DFT results

Task: estimate the r2SCAN+rVV10 with HSE06 band edges result for monoclinic Cu2SnS3(010) with a cubic YH2(110) overlayer (remark: this method failed a lab check: a barrier's change between two metals on one substrate).
Answer: electron injection barrier 0.216 eV and hole injection barrier 0.387 eV

Q: What does r2SCAN+rVV10 give for PbI2 on CdI2?
A: The adhesion energy is 8.55 meV/Å^2, the d_int is 3.83 Å and the interfacial dipole is 0.00864 eV.

Q: What does r2SCAN with HSE06 band edges give for NiSi2 on CdS(0001) (remark: this method failed a lab check: a barrier's change between two contacts on one III–V crystal; this method failed a lab check: a barrier's change between two nitrides or other such compounds on Si or Ge)?
A: The electron injection barrier is 0.291 eV and the hole injection barrier is 1.87 eV.

Task: estimate the r2SCAN+rVV10 with HSE06 band edges result for monolayer SnSe2 on Os(0001) (remark: the sheet didn't stay whole; this method failed a lab check: a barrier's change between two contacts, against spectra).
Answer: electron injection barrier 0.208 eV and hole injection barrier 1.23 eV

Task: estimate the r2SCAN+rVV10 result for tetragonal CaO2(001) grown on antifluorite Na2Te(110).
Answer: ideal work of separation 0.551 J/m², shortest nearest-neighbour distance across the interface 2.00 Å and interfacial dipole -0.133 eV

Q: What does r2SCAN+rVV10 give for Fm-3m Cu(100) on Fm-3m LiCl(100) (remark: this method failed a lab check: work of separation)?
A: The ideal work of separation is 0.443 J/m².

Q: What does r2SCAN+rVV10 give for cubic Ir(111) grown on trigonal BaMg2As2(0001) (remark: this method failed a lab check: work of separation)?
A: The ideal work of separation is 2.17 J/m².

Q: What does HSE06 with r2SCAN's spin-orbit shift give for MoTe2/PdSe2 bilayer?
A: The calculated Eg(PdSe2) is 2.25 eV and the calculated Eg(MoTe2) is 1.37 eV.

Task: estimate the r2SCAN+rVV10 with HSE06 band edges result for corundum-type Mg4Nb2O9(0001) with a rhombohedral PtTe(0001) overlayer (remark: this method failed a lab check: a barrier's change between two metals on one substrate).
Answer: electron injection barrier 3.08 eV and hole injection barrier 2.16 eV

Q: What does a dielectric-dependent hybrid with spin–orbit coupling give for β-Al0.75In0.25GaO3/β-Al0.5In0.5GaO3 on β-Al0.75In0.25GaO3(010) (remark: this method failed a lab check: barrier for holes)?
A: The valence band step from β-Al0.5In0.5GaO3 to β-Al0.75In0.25GaO3 is -0.212 eV.

Q: What does r2SCAN+rVV10 with HSE06 band edges give for Mo0.25W0.75Se2/WSe2 bilayer?
A: The conduction band step from WSe2 to Mo0.25W0.75Se2 is -0.0691 eV.

Q: What does r2SCAN+rVV10 give for Al3Sc(111) on top of CaF2(111) (remark: this method failed a lab check: a work of adhesion's change between two substrates)?
A: The ideal work of separation is 0.450 J/m², the work of adhesion (lesser of the work of separation and twice the metal surface energy) is 0.449 J/m² and the contact angle is 135 °.

Q: What does r2SCAN+rVV10 give for the Sn(101)/monolayer HfSe2 contact?
A: The ideal work of separation (unrelaxed) is 0.389 J/m², the interlayer spacing at the contact is 3.09 Å, the work function Φ of the contact is 4.17 eV and the change in E_vac after adding the 2D layer is 0.759 eV.

Task: estimate the r2SCAN+rVV10 with HSE06 band edges result for the rock-salt KF(100)/α-B6O(01-12) interface.
Answer: valence band step from B6O to KF -4.96 eV and conduction band step from B6O to KF 0.634 eV

Task: estimate the r2SCAN+rVV10 result for cubic FeCo(110) grown on hexagonal AgCoO2(10-10) (remark: this method failed a lab check: work of separation).
Answer: ideal work of separation 2.41 J/m²

Q: What does r2SCAN+rVV10 with HSE06 band edges give for the monoclinic ScAl3N4(010) [wurtzite (11-20)]/cubic SiGe(110) interface?
A: The valence band step from SiGe to ScAl3N4 is -2.81 eV and the conduction band step from SiGe to ScAl3N4 is 1.22 eV.